With r2SCAN, we obtain for orthorhombic PdS$_2$ [Pnnm, No. 58] a density of states within about 0.2 eV of the Fermi level of 0.522 states/eV per atom.

Calculations on triclinic C$_{18}$H$_{12}$F$_4$ [P$\bar{1}$, No. 2] (-1% uniaxial strain along [010]) with HSE06+D3 yield a calculated smallest direct gap of 2.380 eV, an energy relative to the unstrained cell of -0.124 meV/atom and a uniaxial stress, positive in tension of 0.075 GPa.

Calculations on FePdNi [Imm2] with PBEsol yield a density of states within about 0.2 eV of the Fermi level of 0.729 states/eV per atom, a mean Fermi velocity of 3.722 10⁵ m/s, a spin polarisation near the Fermi level of -57.05 %, a largest spin moment on one atom of 2.854 μB and an energy relative to the Amm2 structure of -6.28 meV/atom.

Calculations on monoclinic SnMo$_2$S$_4$Te$_2$ [Cm, No. 8] with MS-PBEl yield a density of states within about 0.2 eV of the Fermi level of 0.140 states/eV per atom.

Calculations on cubic VGe [P2$_1$3, No. 198] with HSE06 yield a bulk modulus of 178 GPa.

With HSE06, we obtain for cubic AuZnAs [P$\bar{4}$3m, No. 215] (remark: doubtful) a density of states within about 0.4 eV of the Fermi level of 0.298 states/eV per atom.

With r2SCAN+SOC, we obtain for Ti5WV4 [P4/mmm] (at 4 GPa) a density of states within about 0.2 eV of the Fermi level of 1.915 states/eV per atom.

Calculations on CsRb2MnO4 [I-42m] with PBEsol+SOC yield a magnetic moment of 0.25 μB per atom.

With r2SCAN-L, we obtain for trigonal Fe$_2$Ga$_2$O$_5$ [P$\bar{3}$m1, No. 164] (no spin) a density of states within about 0.4 eV of the Fermi level of 0.950 states/eV per atom.

Calculations on Cu2NiSn [P4/mmm] (-3% uniaxial strain along [110]) with rMS-RPBEl yield a calculated band gap of 0.00 eV.

With HSE06, we obtain for a sheet of SnMoS4 (+0.8% biaxial strain in its plane) a calculated band gap of 0.26 eV.

Calculations on rutile SnO$_2$ [P4$_2$/mnm, No. 136] (+1.5% biaxial strain in the (100) plane) with vdW-DF3-opt1 yield a calculated band gap of 0.86 eV. As measured, unstrained SnO2 (rutile, P42/mnm) has a band gap of 3.5 eV.

Calculations on TaAu3 [Pmmn] (on the lattice of ZrAu3) with r2SCAN yield a mean distance to the nearest neighbour of 2.828 Å and a mean distance from the Ta site to its 12 nearest neighbours of 2.949 Å.

With N12, we obtain for rhombohedral Ta$_4$WTe$_{10}$ [R3m, No. 160] (remark: doubtful: it includes the strain energy of another functional's geometry) a formation energy of -0.33 eV per atom.

Calculations on monoclinic Ba$_4$Sn$_2$Sb$_5$ [P2/m, No. 10] with r2SCAN yield a mean distance from the Sb site to its first shell of neighbours of 3.548 Å.

With rVV10, we obtain for monoclinic C$_{10}$H$_{10}$Cl$_6$IN$_2$P [C2/m, No. 12] a volume of 14.6 Å³ per atom.

Calculations on rhombohedral In$_3$GaNAs$_3$ [R3m, No. 160] with HSE06 yield a density of states within about 0.2 eV of the Fermi level of 0.084 states/eV per atom.

Calculations on rhombohedral Mg$_3$Ru$_2$In$_2$ [R$\bar{3}$m, No. 166] with MACE-MPA-0 (machine-learned potential) yield a shear modulus (Hill average) of 41.20 GPa, a Young's modulus (Hill average) of 105.3 GPa, an elastic constant C11 of 158.7 GPa, an elastic constant C12 of 84.01 GPa, an elastic constant C13 of 18.30 GPa and an elastic constant C33 of 160.0 GPa.

Calculations on monoclinic Pd$_6$Ni$_2$AuSn$_3$ [C2/m, No. 12] with SG4 yield a volume of 15.3 Å³ per atom.

Calculations on Sc2CuAgO4 [P-6m2] with HSE06 yield an elastic constant C33 of 362.8 GPa, an elastic constant C44 of 15.63 GPa and a Poisson's ratio (Hill average) of 0.355.

With PET-OMat-S (machine-learned potential), we obtain for orthorhombic CoFe$_7$B$_4$ [Amm2, No. 38] a formation energy of -0.30 eV per atom.

With GLLB-SC, we obtain for YAuOS [Cmme] (+2% biaxial strain in the (001) plane) a calculated band gap of 1.84 eV.

Calculations on trigonal BaBiPO$_6$ [P312, No. 149] with PBEsol yield a volume of 14.5 Å³ per atom.

With PBEsol, we obtain for tetragonal Mn$_2$FeAl$_3$ [P4/mmm, No. 123] a magnetic moment of 0.00 μB per atom.